Computed values

r2SCAN gives the (101) surface of Sc5Si2Te (space group I4/mcm) (ending in half a plane of Sc over Sc and Si) a mean of the two principal surface stresses (tension positive) of 0.7 N/m. r2SCAN gives the (100) surface of PbTeO3 (space group P41) (ending in O over O and Pb2Te2) a mean of the two principal surface stresses (tension positive) of 0.4 N/m. r2SCAN+rVV10 gives the (010) surface of Cd3Tl2Sb3 (space group C2/m) (ending in Cd3Tl2Sb3 over Cd3Tl2Sb3, from the bulk band edges) an electron affinity (EA) of 4.22 eV. r2SCAN gives a (110)-oriented surface of D03 Fe3Ga (outermost layer Fe3Ga, subsurface Fe3Ga) a displacement of surface gallium atoms away from the middle of the slab of 0.10 Å. r2SCAN predicts that a (100)-oriented surface of La2IrIn8 (space group P4/mmm, No. 123) (outermost layer 5 In, subsurface La2IrIn3) has a workfunction of 4.20 eV. HSE06 gives As on Si's site next to N on C's site in 4H-SiC (space group P63mc) a charge-state transition level (2+/+) referenced to the VBM of 1.82 eV, a charge-state transition level (2+/+) under the CBM of 1.32 eV, a charge-state transition level (+/0) referenced to the VBM of 1.83 eV and a donor ionization energy (+/0) of 1.31 eV. r2SCAN with HSE06 band edges gives N on O's site in Sr4O(SeO3)Se2 (space group Pm) (site 2c at 0.18 0.14 0.36) (remark: further charges may be stable) an acceptor ionization energy (0/−) of 0.80 eV and a charge-state transition level (0/−) under the CBM of 2.55 eV. r2SCAN+rVV10 gives TcSO6F (space group P21/c) a monolayer thickness excluding van der Waals radii of 5.94 Å, an interlayer distance in the bulk crystal of 6.75 Å and a shortest interlayer contact of 2.75 Å. r2SCAN+rVV10 with HSE06 band edges gives the point defect V(S) in orthorhombic SiS2 (space group Ibam, No. 72) (remark: further charges may be stable) an acceptor ionization energy (0/−) of 3.48 eV and a charge-state transition level (0/−) under the CBM of 0.37 eV. DD-RSH-CAM gives the point defect As(Se) in Tb3ONSe2 (space group C2/m, No. 12) (site 4i at 0.37 0 0.53) (remark: 4f levels left out) a charge-state transition level (2+/+) referenced to the VBM of 0.31 eV, a charge-state transition level (2+/+) under the CBM of 2.98 eV, a charge-state transition level (+/0) referenced to the VBM of 1.46 eV, a donor ionization energy (+/0) of 1.82 eV, an acceptor ionization energy (0/−) of 1.51 eV and a charge-state transition level (0/−) under the CBM of 1.78 eV. r2SCAN with HSE06 band edges predicts that the point defect F(O) in K3B6O10Br (space group R3m, No. 160) (site 9b at 0.22 0.78 0.49, in the growth that favours it most) has a formation energy with the Fermi level at midgap of 1.01 eV. r2SCAN predicts that a nearest-neighbor Be(B)–Be(B) pair in c-BAs has an energy of the lowest-lying structure found with net charge -2 and pair distance 4.78 Å, referenced to the closest pair of -0.14 eV. r2SCAN+rVV10 gives a (111)-oriented surface of rock-salt YTe (outermost layer a half-occupied layer of Te, subsurface Y) a displacement of surface tellurium atoms away from the middle of the slab of -0.01 Å. r2SCAN predicts that the neutral point defect v(V) in Zr2V2C3 (space group C2/m, No. 12) (V-rich) has a defect formation energy of 4.46 eV. HSE06 predicts that the point defect I(i) in ScI3 (space group R-3, No. 148) (remark: further charges may be stable) has a charge-state transition level (+/−) referenced to the VBM of 1.46 eV and a charge-state transition level (+/−) under the CBM of 1.58 eV. r2SCAN+rVV10 predicts that a (001)-oriented surface of La2OSe2 (space group Pnma, No. 62) (outermost layer Se, subsurface La, La, O, Se and Se) has a specific surface energy of 0.78 J m⁻².